Computed values

C$_8$H$_{18}$As$_2$O$_4$ in No. 12, at 2 GPa by rVV10 => calculated band gap 3.88 eV